Q: What does r²SCAN give for Tb₂Mg (I4/mmm, #139)?
A: The ΔH_f is -0.06 eV/atom.

Task: estimate the r²SCAN result for Sm₂BiO₂ (I4/mmm, #139).
Answer: hull distance 0.0 meV/atom and formation enthalpy with spin-orbit coupling -2.880 eV/atom

Q: What does r²SCAN give for the 197Au Mössbauer spectrum of BaCuAuGe2 (I-4m2)?
A: The quadrupole splitting ΔE_Q of Au is 0.14 mm/s, the V_zz at the Au nucleus is 1.35 ×10²¹ V/m² and the quadrupole asymmetry parameter for gold is 0.00.

Q: What does r2SCAN+rVV10 give for TeS (P2₁2₁2₁, #19)?
A: The rms displacement of Te along the a axis at 298 K is 0.156 Å, the RMS atomic displacement (Te, b axis, 298 K) is 0.193 Å, the square root of the c-axis mean-square displacement (MSD) of Te at 298 K is 0.174 Å, the rms displacement of S along the a axis at 298 K is 0.187 Å, the RMS atomic displacement (S, b axis, 298 K) is 0.202 Å and the square root of the c-axis mean-square displacement (MSD) of S at 298 K is 0.191 Å.